Within r2SCAN, ScCoCuAl [F-43m] is found to have a unscreened plasma energy of free electrons of 4.14 eV, a lowest plasmon of 14.95 eV, a plasmonic quality −ε1/ε2 at 633 nm of 0.14, a sunlight absorbed by an opaque piece of 44 %, a daylight through a 10 nm film of 35 % and a mean interband ε2 from 800 to 2500 nm of 35.
Within r2SCAN, Cs2Pt(CN)4 [Imma, orthorhombic] is found to have an electron mass (along a) of 0.41 m_e, an electron mass (along b) of 1.9 m_e and an electron mass (along c) of 2.2 m_e.
LiLa2Rh4As3 [P-4m2, tetragonal] was studied in r2SCAN, where its mean Bader basin volume (Li) equals 3.2 Å³, its mean Bader basin volume (La) equals 20.7 Å³, its mean Bader basin volume (Rh) equals 20.1 Å³ and its mean Bader basin volume (As) equals 18.6 Å³.
Within r2SCAN, CuZn2IrO6 [P2_1/c, monoclinic] is found to have an elastic constant (C44) of 56.2 GPa, an elastic constant (C55) of 75.4 GPa, an elastic constant (C66) of 87.9 GPa, an elastic constant (C15) of 17.7 GPa, an elastic constant (C25) of 9.8 GPa and an elastic constant (C35) of 2.3 GPa.
Within r2SCAN+rVV10, Sc2PuI6 [C2/m, monoclinic] is found to have a nearest neighbours (Sc–I) of 2.89 Å and a nearest neighbours (Pu–I) of 3.14 Å.
C15H12N10O2 [P-1, triclinic] was studied in r2SCAN+rVV10, where its energy above hull equals 284 meV/atom, its cohesive energy equals 5.07 eV/atom and its density equals 1.60 g/cm³.
Within r2SCAN, TaV2W2 [R-3m, rhombohedral] is found to have an interband ε2 (0.5 eV) of 105, an interband ε2 (0.75 eV) of 84, an interband ε2 (1 eV) of 40, an interband ε2 (1.25 eV) of 29, an interband ε2 (1.5 eV) of 29 and an interband ε2 (2 eV) of 26.
Within r2SCAN+rVV10, Co3RhTe8 [C2/m] is found to have a field gradient Vzz (Rh) of 0.94 ×10²¹ V/m² and a field gradient's asymmetry (Rh) of 0.44.
Rb3Bi2ZrTe6 [C2/m, monoclinic] was studied in r2SCAN+rVV10, where its net magnetic moment equals 0.08 μB/atom.
Zr3Ru2 [P4/mmm] was studied in r2SCAN, where its volume equals 18.4 Å³/atom.
Na3GdMn3O3(AsO4)3 [P6_3/m, hexagonal] was studied in HSE06, where its sizes of the largest moments within atomic spheres (Gd) equals 6.94 μB and its sizes of the largest moments within atomic spheres (Mn) equals 3.33 μB.
Within r2SCAN + spin-orbit coupling, BaPb2SnBr8 [P2/m] is found to have a valence spin splitting of 0.00 meV, a valence spin splitting coefficient α of 0.00 eV Å, a conduction spin splitting of 0.00 meV and a conduction spin splitting coefficient α of 0.00 eV Å.
Within r2SCAN+U, Zn2CoTeO6 [C2/c, monoclinic] is found to have a mean spins with what they induce (Co) of 3 μB.
Within r2SCAN+rVV10, TlCuMnTe2Se [P21/m] is found to have a theoretical band gap of 0.00 eV.
Within r2SCAN, TaZnGa [Amm2, orthorhombic] is found to have a mean Bader basin volume (Ta) of 17.0 Å³, a mean Bader basin volume (Zn) of 13.0 Å³ and a mean Bader basin volume (Ga) of 14.4 Å³.
Na5AgBr6 [C2/m, monoclinic] was studied in r2SCAN+rVV10, where its energy above hull equals 7 meV/atom, its cohesive energy equals 3.04 eV/atom and its density equals 3.85 g/cm³.